* Ru_3 supported on CH₃-passivated Si(111), every top-layer Si atom capped by a single CH₃, most stable isomer lying flat on the surface: r2SCAN+rVV10 (remark: may include a change of the surface itself; an atom lies within the surface; the lowest form lies wholly beneath the top layer; the flat form isn't level) shortest Ru-Ru bond length in the cluster 2.82 Å, d_min to surface Si 2.31 Å, net Hirshfeld spin moment of the cluster 0.4 μ_B, E_adh (vs. isolated cluster at its as-adsorbed geometry, positive if bound) 13.17 eV